Simulation summary

Bi3InSb2Te9 (Cm), sheet, 1 layer; HSE06+D3(BJ) (remark: doubtful); ionization energy: 5.48 eV
Bi<sub>2</sub>Sb<sub>2</sub>Ga<sub>2</sub>Te<sub>9</sub> (C2/m), 2D sheet, 2-layer; r²SCAN+SOC; ionization energy: 4.91 eV
CuGe2P3 (Imm2); r²SCAN; formation energy: -0.14 eV/atom
Cs2IrPdO6 (P-3m1), neutral Cs interstitial, 30-atom cell; HSE06 (remark: not the ground state; doubtful); theoretical widest gap near the Fermi level: 0.773 eV
hexagonal GeO<sub>2</sub>, rhodium incorporated on the germanium sublattice, with 16.7% rhodium; TASK; theoretical gap between filled and empty levels: 1.028 eV
half-Heusler TaCoSn; PBEsol; formation energy: -0.34 eV/atom
NaY<sub>3</sub>SiS<sub>7</sub> (P6<sub>3</sub>), neutral interstitial silicon, 24-atom cell, chemical potentials of the pure elements; SCAN (remark: doubtful: it includes the strain energy of another functional's geometry); formation energy: 3.88 eV
Cu2Sn3 (R-3c), (0001) surface, 7.9 Å film; HSE06 (remark: doubtful); density of states within about 0.2 eV of the Fermi level: 0.508 states/eV per atom
Hf<sub>2</sub>TiS<sub>2</sub>Se<sub>4</sub> (P3m1); rev-vdW-DF2; density of states within about 0.4 eV of the Fermi level: 0.197 states/eV per atom
Zr<sub>4</sub>Ti<sub>2</sub>Ni<sub>9</sub> (Cm); BEEF-vdW (remark: doubtful: it includes the strain energy of another functional's geometry); formation energy: -0.30 eV/atom
Cu2AgIn2Sn (P-4m2); r²SCAN; density of states within about 0.4 eV of the Fermi level: 0.330 states/eV per atom
Y6Rh5Ga (Immm), (001) surface, 14.5 Å film; r²SCAN (remark: doubtful); density of states within about 0.2 eV of the Fermi level: 0.652 states/eV per atom